| Formula | System | Theory | Maximum attractive force on the departing Cl atom [eV/Å] | Height gained by the chlorine atom at the force maximum [angstrom] | Angle between the flight direction and the surface normal as the Cl comes clear [degrees] | Parallel kinetic energy E_∥ of Cl on clearing the surface [eV] | Lattice kinetic energy as the departing Cl atom clears the slab [eV] | Largest slab-atom displacement at the moment the ejected Cl comes clear [angstrom] |
|---|---|---|---|---|---|---|---|---|
| initially clean Mo(100) with 7.6 Cl atoms added per nm² | recoil ejection of Cl from the surface, outward normal impulse on an outermost chlorine atom bound to the surface via 2 molybdenum neighbors, recoil energy 4.761 eV, one trajectory in a 0.79 nm² simulation cell at 0 K | r2SCAN molecular dynamics | 2.36 | 0.60 | 0 | 0.00 | 0.12 | 0.12 |